previously adsorbate-free (110) face of GaAs loaded with 4.4 HF per square nanometer, in-plane supercell area: 1.35 nm2
functional: r2SCAN+rVV10
remark: from a provisional projection
back-bond strength as mean ICOHP before modification, Ga–As bonds that stay intact at surface Ga bonding to 1 added F: -5.45 eV
mean ICOHP of the intact Ga–As back bonds after modification, for surface Ga bonded to 1 added F: -5.03 eV